With rev-vdW-DF2, we obtain for Ge3Se3SnTe (Pm) (shear strain of +3.38% between the [010] and [100] directions) a theoretical band gap of 0.4 eV.
With RPA@r2SCAN, we obtain for AlGaN2 (R-3m) a formation enthalpy of -0.8 eV per atom.
Calculations on FNa2S2V (C2/m) (at 16 GPa) with PBEsol yield a cell length a of 5.432 Å, a b of 3.135 Å, a unit-cell parameter c of 8.974 Å, a D_calc of 3.913 g/cm^3, a mean distance to the closest neighbouring atom of 2.240 Å and a min. F–1NN distance of 2.178 Å.
Calculations on AISe (P42/m) (uniaxial strain ∥ [100]: +1%, transverse dimensions constant) with r2SCAN yield a strain energy per atom of 0.075 meV atom⁻¹ and a uniaxial normal stress (compression negative) of 0.106 GPa.
With HSE06, we obtain for AsGaIn5Sb5 (P3m1) (remark: doubtful: it includes the strain energy of another functional's geometry) a formation enthalpy of -0.2 eV per atom.
Calculations on C18H10Cl2 (P-1) (at 4 GPa) with HSE06+D3(BJ) yield a theoretical band gap of 1.4 eV.
With r2SCAN+D3(BJ), we obtain for HNbS2 (R3m) an elastic stiffness coefficient c13 of 9.67 GPa, an elastic stiffness coefficient c33 of 48.40 GPa, an elastic stiffness coefficient c44 of 14.17 GPa and a Poisson's ratio (Voigt–Reuss–Hill average) of 0.237.
With rev-vdW-DF2, we obtain for C4FeO4 (Ibam) (uniaxial strain ∥ [100]: +2%, transverse dimensions constant) a theoretical minimum vertical band gap of 2.039 eV.
With MACE-MPA-0+D3(BJ) (machine-learned potential), we obtain for Ca4Zn2N2AsP (Pm) a polycrystalline shear modulus in the Voigt-Reuss-Hill approximation of 37.90 GPa, an E_VRH of 96.48 GPa, a Poisson's ratio (Voigt–Reuss–Hill average) of 0.273, a speed of sound (longitudinal, polycrystalline) of 5.617 km/s, an aggregate shear-wave velocity V_S of 3.138 km/s and a Debye temperature from elastic wave velocities of 394.4 K.
Calculations on Ta3In2 (R-3m) (at 2 GPa) with HSE06 yield an average DOS within approximately ±0.2 eV of the Fermi level of 0.419 states/eV per atom.
Calculations on Rh4Sc3Zn (R-3m) with r2SCAN yield a cell volume per atom of 16 Å3/atom.
With PBE0, we obtain for GaS3Sc3Se3 (R3) a theoretical minimum vertical band gap of 2.981 eV.